With DFT-r2SCAN, we obtain for an In atom (bonded to 5 O; 3.88 Å from the defect) at interstitial H (charge -1; as H on metal; nearest metals In at 1.9 Å, In at 2.3 Å, In at 2.9 Å, Ga at 3.1 Å and Ga at 3.4 Å) in amorphous In-Ga-Zn oxide (In:Ga:Zn = 10:1:1) (remark: such values missed their lab check, which had only other elements; a learned potential made the glass; usually not the lowest form at this charge) a ¹¹⁵In NQCC (C_Q) of -275 MHz and an EFG tensor asymmetry of 0.41. With DFT-r2SCAN, we obtain for an In atom (bonded to 6 O; to 5 O without the defect; 2.79 Å from the defect) at interstitial H (charge -1; as a hydroxyl; nearest metals Zn at 2.4 Å, Ga at 2.5 Å, In at 2.5 Å, In at 2.8 Å and Ga at 3.2 Å) in InGaZnO4 in a low-density amorphous state at 5.53 g/cm³ (remark: such values missed their lab check, which had only other elements; a learned potential made the glass; metals trap two of the electrons, and in HSE06 such forms are almost never as stable as charge +1; includes a lasting rearrangement of the glass) a ¹¹⁵In NQCC (C_Q) of -279 MHz and an EFG tensor asymmetry of 0.48. With DFT-r2SCAN, we obtain for an In atom (bonded to 6 O at 2.10 to 2.32 Å) (the higher in coupling of 2 such) in amorphous In-Ga-Zn-O (In:Ga:Zn = 4:2:3) (defect-free, melt-quenched sample 5) (remark: such values missed their lab check, which had only other elements; a learned potential made the glass) a ¹¹⁵In NQCC (C_Q) of -143 MHz and an EFG tensor asymmetry of 0.27. With HSE06 on r²SCAN geometries, we obtain for an In atom (bonded to 6 O; 3.69 Å from the defect) at an O vacancy holding one H (charge -1; as H on metal; the missing O was bonded to 2 In and 2 Zn; nearest metals Zn at 1.9 Å, Zn at 2.0 Å, In at 2.2 Å, In at 2.4 Å and Zn at 3.3 Å) in amorphous In-Zn oxide (In:Zn = 1:2) (remark: such values missed their lab check, which had only other elements; a learned potential made the glass; it may ionize in a larger cell; metals trap two of the electrons, and in HSE06 such forms are almost never as stable as charge +1) a ¹¹⁵In NQCC (C_Q) of 265 MHz. Calculations on an In atom (bonded to 5 O; 3.63 Å from the defect) at an O vacancy holding one H (charge -1; as H on metal; the missing O was bonded to 3 In and 1 Ga; nearest metals In at 1.6 Å, In at 1.7 Å, In at 2.5 Å, In at 3.3 Å and In at 3.4 Å) in amorphous In-Ga-Zn-O (In:Ga:Zn = 4:1:1) with LAK on r²SCAN geometries (remark: such values missed their lab check, which had only other elements; a learned potential made the glass; it may ionize in a larger cell; metals trap two of the electrons, and in HSE06 such forms are almost never as stable as charge +1) yield a ¹¹⁵In NQCC (C_Q) of -178 MHz. Calculations on an In atom (bonded to 5 O; 3.76 Å from the defect) at an O vacancy holding one H (charge +1; as H on metal; the missing O was bonded to 2 In and 1 Ga; nearest metals In at 2.0 Å, In at 2.4 Å, Ga at 2.4 Å, Ga at 3.2 Å and Zn at 3.5 Å) in amorphous In-Ga-Zn-O (In:Ga:Zn = 3:1:2) with HSE06 on r²SCAN geometries (remark: such values missed their lab check, which had only other elements; a learned potential made the glass) yield a ¹¹⁵In NQCC (C_Q) of -349 MHz. With LAK on r²SCAN geometries, we obtain for an In atom (bonded to 4 O; 3.73 Å from the defect) at interstitial H (charge +1; as a hydroxyl; nearest metals Ga at 2.4 Å, In at 2.6 Å, In at 2.9 Å, Zn at 3.0 Å and Ga at 3.1 Å) in amorphous In-Ga-Zn-O (In:Ga:Zn = 2:3:1) (remark: such values missed their lab check, which had only other elements; a learned potential made the glass; includes a lasting rearrangement of the glass) a ¹¹⁵In NQCC (C_Q) of -174 MHz. Calculations on an In atom (bonded to 5 O; 3.19 Å from the defect) at an O vacancy holding one H (charge +1; as H on metal; the missing O was bonded to 4 In; nearest metals In at 2.1 Å, In at 2.2 Å, In at 2.8 Å, Zn at 3.2 Å and In at 3.2 Å) in amorphous oxide of In and Zn in the atomic ratio 1:1 with LAK on r²SCAN geometries (remark: such values missed their lab check, which had only other elements; a learned potential made the glass; includes a lasting rearrangement of the glass) yield a ¹¹⁵In NQCC (C_Q) of 225 MHz. With HSE06 on r²SCAN geometries, we obtain for an In atom (bonded to 5 O at 2.02 to 2.27 Å) in amorphous In-Ga-Zn-O (In:Ga:Zn = 2:1:1) (defect-free, melt-quenched sample 4) (remark: such values missed their lab check, which had only other elements; a learned potential made the glass) a ¹¹⁵In NQCC (C_Q) of -208 MHz. With DFT-r2SCAN, we obtain for an In atom (with a share of the trapped electrons; neighbours O at 2.13, 2.24 and 2.26 Å; nearest metal Zn at 2.66 Å; 2.48 Å from the defect) at interstitial H (charge -1; as a hydroxyl; nearest metals Zn at 2.4 Å, Zn at 2.4 Å, In at 2.5 Å, In at 2.6 Å and Zn at 3.4 Å) in amorphous oxide of In and Zn in the atomic ratio 1:3 (remark: such values missed their lab check, which had only other elements; a learned potential made the glass; it may ionize in a larger cell; metals trap two of the electrons, and in HSE06 such forms are almost never as stable as charge +1) a ¹¹⁵In NQCC (C_Q) of -252 MHz and an EFG tensor asymmetry of 0.65. Calculations on an In atom (neighbours O at 2.12, 2.16, 2.21, 2.41, 2.50 and 2.55 Å; H at 1.92 Å; nearest metal Ga at 2.97 Å; 1.92 Å from the defect) at interstitial H (charge -1; as H on metal; nearest metals In at 1.9 Å, In at 2.0 Å, Ga at 2.8 Å, Ga at 3.0 Å and In at 3.3 Å) in amorphous In-Ga-Zn-O (In:Ga:Zn = 2:2:1) with HSE06 on r²SCAN geometries (remark: such values missed their lab check, which had only other elements; a learned potential made the glass; usually not the lowest form at this charge) yield a ¹¹⁵In NQCC (C_Q) of 321 MHz and an EFG tensor asymmetry of 0.11. With HSE06 on r²SCAN geometries, we obtain for an In atom (bonded to 5 O; 3.95 Å from the defect) at an O vacancy holding two H (charge +2; as one H on metal and a hydroxyl; the missing O was bonded to 4 In; nearest metals In at 1.9 Å, In at 2.2 Å, In at 2.3 Å, In at 2.5 Å and In at 3.7 Å) in glassy In2O3 (remark: such values missed their lab check, which had only other elements; a learned potential made the glass; the sign means little, as η is near 1) a ¹¹⁵In NQCC (C_Q) of 125 MHz. With r²SCAN with semicore states, we obtain for an In atom (bonded to 5 O at 2.05 to 2.46 Å) in amorphous In-Ga-Zn-O (In:Ga:Zn = 5:1:3) (defect-free, melt-quenched sample 3) (remark: such values missed their lab check, which had only other elements; a learned potential made the glass) a ¹¹⁵In NQCC (C_Q) of 243 MHz. With r²SCAN with semicore states, we obtain for an In atom (bonded to 6 O at 2.08 to 2.29 Å) in amorphous oxide of In and Ga in the atomic ratio 2:1 (defect-free, melt-quenched sample 2) (remark: such values missed their lab check, which had only other elements; a learned potential made the glass) a ¹¹⁵In NQCC (C_Q) of 212 MHz. Calculations on an In atom (bonded to 6 O; 2.56 Å from the defect) at interstitial H (charge -1; as a hydroxyl; nearest metals In at 2.4 Å, In at 2.6 Å, In at 2.6 Å, In at 2.9 Å and In at 3.0 Å) in amorphous oxide of In and Zn in the atomic ratio 5:1 with HSE06 on r²SCAN geometries (remark: such values missed their lab check, which had only other elements; a learned potential made the glass; it may ionize in a larger cell; metals trap two of the electrons, and in HSE06 such forms are almost never as stable as charge +1; includes a lasting rearrangement of the glass; the sign means little, as η is near 1) yield a ¹¹⁵In NQCC (C_Q) of 181 MHz. Calculations on an In atom (bonded to 6 O at 2.07 to 2.41 Å) in amorphous In-Ga oxide (In:Ga = 1:1) (defect-free, quenched sample 1) with r²SCAN with semicore states (remark: such values missed their lab check, which had only other elements; a learned potential made the glass; the sign means little, as η is near 1) yield a ¹¹⁵In NQCC (C_Q) of 195 MHz.